DFT results

1. Si(001)-(2×1) surface terminated with hydrogen except at the reaction site, band of the Si-Cl stretch of Cl bonded to Si (mixed with the motion of the slab's own bonds; one mode per cell) at the reacting site before the step Cl* + H* → HCl(g) (with both atoms from the first of two neighbouring top atoms that aren't dimerised (SiH-Cl and SiH-H); each site atom also has an outer H), cell covering 2.4 square nanometres: GGA-PBEsol band position (harmonic approximation) 521 cm^-1
2. HF-adsorbed rutile TiO2(110) (surface density 1.7 HF nm⁻², no preadsorbed species), removal of one surface atom as H2O(g), simulation cell with a 1.15 nm² cross-section parallel to the surface: rev-vdW-DF2//r2SCAN+rVV10 (remark: not checked against measurements; a rebuilt layer, which a real surface needn't reach; an upper bound; sensitive to the slab's thickness) E_removal (easiest site found, any ligands from the surface) 1.14 eV
3. the gas-phase oxidative addition IrCl(CO)3 + H2O → IrH(OH)Cl(CO)3: ωB97X-D3(BJ) 298 K reaction entropy at 1 bar -152.5 J/(mol K), vibrational zero-point term in ΔrH 5.5 kJ mol⁻¹
4. InGaZnO4 (P2/m), Ga on Zn's site next to Zn on Ga's site, with its cations ordered, in its lowest form at each charge: DD-r2SCAN (remark: the supercell may bias an open shell's anisotropy; not checked against measurements) formation energy shift per percent of tensile biaxial (001) strain, q = +1, at EF = EV 69 meV/%, strain derivative of the defect formation energy under uniaxial tension along [100], charge state +1, Fermi level at the VBM 13 meV/%
5. reaction NH2* + O* → NH* + OH* on Ni/Si-terminated NiSi(010) (axes b < a < c): RPBE//rev-vdW-DF2 energy barrier measured from the isolated adsorbed reactants 0.98 eV
6. Mg/Si co-substituted GaN in the layered hexagonal phase, kept flat, with cation-site fractions of 4.17% and 4.17%, respectively, zero pressure, one Ga44Mg2Si2N48 SQS: r2SCAN meta-GGA (remark: not checked against measurements) cell parameter a 3.303 Å, c-axis length 4.697 Å
7. reaction of adsorbed Ta(CH3O)2N with adsorbed H to form adsorbed Ta(CH3O)N and CH3OH on the N-terminated (10-11) surface of ε-TaN: optB88-vdW//rev-vdW-DF2 (remark: this method puts whole depositions too far uphill) reaction energy E_rxn, non-interacting separate adsorbates 2.06 eV
8. [VOF2(OH)(H2O)]⁻ anion in water, trigonal bipyramidal, doublet: ωB97M-V/SMD//B3LYP-D4 with 12 explicit outer waters intrinsic atomic orbital charge summed over the explicit outer waters -0.20 e